Computed values

DFT (PBEsol) predicts that GaSb$_2$O$_4$Br [P4/mmm, #123] has an electron effective mass m* of 0.23 mₑ.